First-principles data

Formula  Symmetry  Case  Method  Remark  Equilibrium activation energy for diffusion by the Ti vacancy mechanism, relative to its most stable site (Ti-rich limit) [eV]  Si-rich equilibrium activation enthalpy of diffusion via V_Ti, with its most stable site as the zero of energy [eV]
hexagonal pentatitanium trisilicide  No. 193  dissolved Na, element-rich limits at μ$_i$ = μ$_i$(pure element) or where a vacancy formation energy reaches zero, other compounds neglected  DFT (r2SCAN)  this method missed its lab check  5.52  4.22